1. MoCrSc2N5 (P21/c, #14): r2SCAN meta-GGA E_f -1.2 eV/atom